DFT results

formula  case  method  remark  result
V_Al near the interfaces of SiO2 on polar-terminated Al0.25Ga0.75N  5.9 Å into the Al0.25Ga0.75N from interface 1, the metal face, (0001), of Al0.25Ga0.75N against SiO2, at a site bonded to 4 N  HISS  one site in one model; the defect moves or rebonds away from this site; not converged with the cell's size; an unsure charge correction; a broken-symmetry spin state; the same calculation in HSE06 missed its lab check  +3/0 trap level above the Al0.25Ga0.75N valence band edge 1.16 eV
(V_N + H) near the interface of polar-oriented Al0.25Ga0.75N with overlying Si3N4  1.4 Å into the Al0.25Ga0.75N from interface 1, the metal face, (0001), of Al0.25Ga0.75N against Si3N4  TASK  one site in one model; one charge is only metastable; the same calculation in HSE06 missed its lab check  0/-1 trap level above the Al0.25Ga0.75N valence band edge 3.83 eV; -1/-2 trap level above the Al0.25Ga0.75N valence band edge 4.11 eV
near-interface V_N–H defect in the Al2O3/Al0.25Ga0.75N(0001) stack  1.5 Å into the Al0.25Ga0.75N from interface 1, the Ga face, (0001), of Al0.25Ga0.75N against Al2O3  TASK  one site in one model; a metastable level in HSE06; includes a wider rearrangement of the stack; the same calculation in HSE06 missed its lab check  +1/0 trap level above the Al0.25Ga0.75N valence band edge 1.49 eV